DFT results

C6F8O4 [P-1], at 4.5 GPa by PBEsol+D3(BJ) -> calculated band gap 2.9 eV